Computed values

compound	case	functional	remark	result
polar o-HfO2 (Pca21) with 12.5% Y on the cation sublattice, 3.12% compensating vacancies on the O sublattice and sequential dopant filling of neighboring cation planes normal to the a axis	stress-free Hf28Y4O62 supercell, uniform polarization switching with interchange of the polar and nonpolar layers	HSE06 on r2SCAN+rVV10 geometries	-	theoretical band gap (at the transition state) 5.65 eV
wurtzite ZnO doped with 33.3% Sr on the cation sites	relaxed lattice parameters and positions (zero stress), one Zn32Sr16O48 SQS, no configurational averaging	HSE06 on r2SCAN+rVV10 geometries	this method missed its lab check	theoretical band gap (counting any defect levels) 3.10 eV
La,Sc-codoped t-HfO2 (P42/nmc) with 3.12% La and 3.12% Sc on the cation sublattice and 1.56% of O sites vacant for charge compensation	relaxed lattice parameters and positions (zero stress), one Hf30LaScO63 SQS, no configurational averaging	DFT-LDA	not checked against measurements; the tetragonal cell is distorted, and is tetragonal only on average	theoretical band gap (counting any defect levels) 4.19 eV
polar orthorhombic (Pca21) HfO2	clamped to the polar phase's (011) plane at +2% biaxial strain, in its own lowest orientation	HSE06 on r2SCAN+rVV10 geometries	not checked against measurements	theoretical band gap 6.11 eV
tetragonal (P42/nmc) ZrO2	clamped to the polar phase's (111) plane at 0% biaxial strain, in its own lowest orientation	DFT (r2SCAN)	not checked against measurements	theoretical band gap 4.61 eV
perovskite SrTiO3 with 1 N_O and 1 F_O substitutions in 4 formula units	lowest-energy configuration found, zero stress, space group Pm	DD-PBE0 on r2SCAN+rVV10 geometries	not checked against measurements; functionals give different space groups	theoretical band gap 2.97 eV
vacancy-compensated Mg-doped ZrO2 (monoclinic, P21/c) with 6.25% Mg on cation sites and 3.12% vacancies on O sites	coherent with the (001) plane of the polar phase at +2% biaxial strain, in its own most stable orientation, one SQS supercell (Zr30Mg2O62)	HSE06 on r2SCAN+rVV10 geometries	not checked against measurements	theoretical band gap (counting any defect levels) 5.17 eV
180° domain wall on the (21-30) plane in wurtzite BeO	kinked IDB*, kink spacing 2½ cells, migrating by kink motion, -4% biaxial strain perpendicular to the polar axis	r2SCAN+rVV10	not checked against measurements; small changes of the gap are unreliable	theoretical band gap (of a single domain, on the supercell's k-mesh) 9.02 eV; theoretical band gap (with the walls, on the supercell's k-mesh) 9.07 eV; VBM shift relative to a single domain -0.04 eV; conduction band minimum relative to that of a single domain 0.01 eV
AlN, layered hexagonal, buckling suppressed by constraint, Gd dopant on 8.33% of cation sites	ε_xx = ε_yy = +1% referred to the wurtzite phase's (0001) plane, one SQS realization, Al44Gd4N48	HSE06 on r2SCAN+rVV10 geometries	this method missed its lab check; 4f levels left out	theoretical band gap (counting any defect levels) 3.59 eV
polar Pca2₁ phase of ZrO2 with 6.25 cat.% Y and 6.25 cat.% Ta	relaxed lattice parameters and positions (zero stress), one Zr28Y2Ta2O64 SQS, no configurational averaging	DFT (PBEsol)	not checked against measurements	theoretical band gap (counting any defect levels) 3.64 eV
monoclinic (P21/c) ZrO2 with Sn on 25% of the cation sites	stress-free, one quasi-random Zr24Sn8O64 cell	HSE06 on r2SCAN+rVV10 geometries	not checked against measurements	theoretical band gap (counting any defect levels) 5.00 eV
Y-doped polar orthorhombic (Pca2_1) Hf0.5Zr0.5O2 with Y on 6.25% of cation sites, compensating vacancies on 1.56% and uncompensated vacancies on 1.56% of the O sites	relaxed lattice parameters and positions (zero stress), one Hf15Zr15Y2O62 SQS, no configurational averaging	HSE06 on r2SCAN+rVV10 geometries	not checked against measurements	theoretical band gap (counting any defect levels) 1.94 eV
Gd,Ce-codoped t-Hf0.5Zr0.5O2 (P42/nmc) with 12.5% Gd and 6.25% Ce on the cation sublattice and 3.12% of O sites vacant for charge compensation	relaxed lattice parameters and positions (zero stress), one Hf13Zr13Gd4Ce2O62 SQS, no configurational averaging	HSE06 on r2SCAN+rVV10 geometries	not checked against measurements; the tetragonal cell is distorted, and is tetragonal only on average; nearer to cubic than to tetragonal; 4f levels left out	theoretical band gap (counting any defect levels) 3.75 eV
tetragonal (P42/nmc) phase of Hf0.5Zr0.5O2 doped with Ba on 3.12% of cation sites, with 1.56% of the O sites vacant for charge compensation	coherent with the (111) plane of the polar phase at 0% biaxial strain, in its own most stable orientation, one SQS supercell (Zr16Hf15BaO63)	r2SCAN+rVV10	not checked against measurements; the tetragonal cell is distorted, and is tetragonal only on average	theoretical band gap (counting any defect levels) 4.41 eV
vacancy-compensated Bi-doped ZrO2 (monoclinic, P21/c) with 12.5% Bi on cation sites and 3.12% vacancies on O sites	relaxed lattice parameters and positions (zero stress), one Zr28Bi4O62 SQS, no configurational averaging	hybrid DFT (HSE06)	not checked against measurements	theoretical band gap (counting any defect levels) 3.69 eV
rock-salt MgO	(001) film at +1% biaxial strain, space group I4/mmm	HSE06 on r2SCAN+rVV10 geometries	not checked against measurements	theoretical band gap 6.49 eV